| formula | space group | case | method | theoretical band gap [eV] | experiment |
|---|---|---|---|---|---|
| Rb2Cu3GaTe4 | C222 | - | HSEsol | 1.14 | - |
| Sr2CoMnO6 | I4/mmm | - | r2SCAN | 0.00 | - |
| SnIn3TeBr3 | Pmm2 | - | HSEsol | 0.69 | - |
| Au2P3 | C2/m | - | HSE06 | 0.00 | - |
| YAgGe | P63mc | - | PBE | 0.00 | - |
| Zn3Cs2S4 | Ibam | - | HSE06 | 3.90 | - |
| HfO2 | Pnma | - | r2SCAN | 4.30 | HfO2 (monoclinic, P21/c): band gap 5.8 eV |
| GaZn2CuTe4 | I-42m | - | HSE06 | 1.68 | - |
| WCd2MgO6 | C2 | - | r2SCANh | 3.56 | - |
| AlP3O9 | R-3 | - | DD-r2SCANH | 11.47 | - |
| VBr4F | Fmm2 | - | r2SCAN+D4 | 0.81 | - |
| Zn2Ca3Li2As4 | P-3m1 | - | HSE06 | 0.97 | - |
| PbBa4Br10 | Immm | - | HSE06 | 4.58 | - |
| CuBr | Fm-3m | - | HSEsol | 1.88 | CuBr (zincblende, F-43m): band gap 2.98 eV |
| PtSnTe | P213 | start: HSE06 | GW (G₀W₀@HSE06) | 0.42 | - |
| CaSr | Fd-3m | - | r2SCAN | 0.00 | - |